Simulation summary

Zr<sub>2</sub>Nb (I4/mmm) by GGA-PBEsol => in-plane ρλ product 5.153 10⁻¹⁶ Ω m², ρλ along the c-axis 9.834 10⁻¹⁶ Ω m²
Ta5Cr (P4/mmm) by HSE12+SOC => calculated bandgap 0.00 eV
LaIn4AgS8 (R3m) by GGA-PBEsol => min. optical phonon freq. at Γ (imag. as negative) 23.31 1/cm
CdZn<sub>4</sub>Te<sub>5</sub> (R3m) by vdW-DF-cx => E<sub>form</sub> -0.36 eV/atom
Pd7In (I4/mmm) by PET-OMAD-S (machine-learned potential) => cell volume per atom 15.1 Å³ per atom
RuCuAl (P-3m1) by r2SCAN+SOC => average DOS within approximately ±0.2 eV of the Fermi level 0.566 states/eV per atom
BaCu<sub>2</sub>SiTe<sub>3</sub>Se (Cm) by GGA-PBEsol => min. optical phonon freq. at Γ (imag. as negative) 24.08 1/cm
In<sub>2</sub>Ga<sub>3</sub>AsBi<sub>4</sub> (R3m) by r²SCAN => min. optical phonon freq. at Γ (imag. as negative) 22.15 1/cm
Heusler ZrRu<sub>2</sub>Sn, +0.5% biaxial strain in the (001) plane by HISS => min. optical phonon freq. at Γ (imag. as negative) 191.2 1/cm
Ag<sub>2</sub>HgSnS<sub>4</sub> (I-42m), -0.5% uniaxial strain along [001] by HSE => cell volume per atom 24.9 Å³ per atom
BiSb5O8S (P1) by optPBE-vdW (remark: doubtful: the cell and its end members may not have kept one structure) => mixing energy relative to Bi<sub>6</sub>O<sub>8</sub>S and Sb<sub>6</sub>O<sub>8</sub>S in the R-3 structure -4.603 meV/atom
Ti3Mo2Si2C7 (R3m) by HSE12 => calculated bandgap 0.00 eV